Relaxed structures from a DFT study of the gas-phase ligand exchange Cu(iPr-amd) + SiH(CH3)3 → CuH + Si(CH3)3(N(C(CH3)(NCH(CH3)2))(CH(CH3)2)); iPr-amd: N,N'-diisopropylacetamidinate

They can include metastable forms and fragments. Learned potentials proposed many of the starting structures.

A free molecule (11 C, 26 H, 2 N and 1 Si atoms, singlet), relaxed in ωB97X-D3(BJ):
40
pbc="F F F"
C 2.168 0.425 1.327
H 2.847 -0.336 0.917
H 2.051 0.232 2.405
H 2.646 1.404 1.215
C 0.828 0.397 0.613
N 0.132 1.424 0.309
C 0.58 2.788 0.545
H 1.221 2.854 1.445
C -0.653 3.657 0.794
H -1.318 3.631 -0.085
H -1.222 3.282 1.659
H -0.369 4.704 0.989
C 1.38 3.293 -0.659
H 0.766 3.231 -1.571
H 2.283 2.682 -0.821
H 1.692 4.341 -0.519
N 0.323 -0.832 0.201
C 0.708 -2.054 0.927
H 1.45 -1.756 1.679
C 1.395 -3.086 0.031
H 0.705 -3.509 -0.712
H 1.788 -3.918 0.637
H 2.236 -2.624 -0.51
C -0.468 -2.643 1.714
H -1.266 -3.005 1.051
H -0.902 -1.883 2.382
H -0.133 -3.494 2.329
Si -1.063 -0.689 -0.914
C -0.67 0.441 -2.356
H -1.099 0.035 -3.288
H -1.069 1.45 -2.192
H 0.418 0.53 -2.493
C -1.389 -2.364 -1.711
H -2.278 -2.234 -2.351
H -1.607 -3.188 -1.017
H -0.561 -2.671 -2.369
C -2.639 -0.203 -0.032
H -3.462 -0.11 -0.76
H -2.933 -0.963 0.708
H -2.517 0.761 0.482

The products' complex (11 C, 1 Cu, 27 H, 2 N and 1 Si atoms, singlet), relaxed in ωB97X-D3(BJ):
42
pbc="F F F"
Cu 2.377 -0.156 -0.451
C -1.722 0.222 -1.588
H -1.502 0.597 -2.596
H -2.21 -0.761 -1.688
H -2.439 0.89 -1.107
C -0.467 0.064 -0.758
N 0.61 -0.456 -1.236
C 0.643 -1.046 -2.584
H -0.377 -1.287 -2.923
C 1.267 -0.042 -3.554
H 0.686 0.892 -3.591
H 1.317 -0.463 -4.571
H 2.289 0.209 -3.228
C 1.439 -2.349 -2.53
H 0.986 -3.058 -1.821
H 1.473 -2.821 -3.524
H 2.473 -2.152 -2.202
N -0.504 0.427 0.575
C -1.031 1.749 0.992
H -0.59 1.906 1.99
C -0.482 2.862 0.1
H -0.759 3.849 0.502
H -0.884 2.796 -0.923
H 0.616 2.801 0.041
C -2.552 1.843 1.189
H -2.781 2.679 1.869
H -3.096 2.039 0.253
H -2.951 0.922 1.636
C 1.6 0.266 2.741
H 1.905 -0.351 3.603
H 1.33 1.262 3.129
H 2.467 0.374 2.073
Si 0.164 -0.562 1.891
H 3.791 0.137 0.019
C 0.591 -2.274 1.288
H 1.555 -2.31 0.761
H 0.655 -2.94 2.164
H -0.185 -2.672 0.616
C -1.216 -0.734 3.153
H -0.855 -1.347 3.996
H -2.097 -1.239 2.725
H -1.539 0.232 3.568

The reactants' complex (11 C, 1 Cu, 27 H, 2 N and 1 Si atoms, singlet), relaxed in ωB97X-D3(BJ):
42
pbc="F F F"
Cu 0.285 0.669 0.277
C -1.979 -1.011 -2.492
H -1.366 -1.67 -3.124
H -2.752 -1.635 -2.018
H -2.476 -0.277 -3.137
C -1.128 -0.349 -1.431
N -0.374 -1.043 -0.579
C -0.167 -2.473 -0.694
H -1.051 -2.951 -1.158
C 1.052 -2.789 -1.569
H 0.927 -2.376 -2.583
H 1.223 -3.875 -1.657
H 1.955 -2.329 -1.135
C -0.01 -3.08 0.7
H -0.897 -2.865 1.316
H 0.126 -4.172 0.65
H 0.868 -2.649 1.207
N -1.053 0.959 -1.244
C -1.866 1.944 -1.926
H -1.978 1.684 -2.997
C -3.267 2.038 -1.309
H -3.882 2.804 -1.81
H -3.186 2.299 -0.241
H -3.794 1.073 -1.378
C -1.148 3.291 -1.858
H -1.72 4.08 -2.374
H -1.013 3.591 -0.806
H -0.151 3.22 -2.319
C 2.623 2.07 3.137
H 3.223 1.646 3.959
H 1.887 2.761 3.576
H 3.298 2.655 2.492
Si 1.785 0.696 2.179
H 1.045 1.698 1.158
C 3.097 -0.392 1.415
H 3.701 0.178 0.691
H 3.775 -0.765 2.201
H 2.662 -1.254 0.891
C 0.612 -0.212 3.313
H 1.17 -0.634 4.166
H 0.091 -1.031 2.798
H -0.146 0.479 3.716
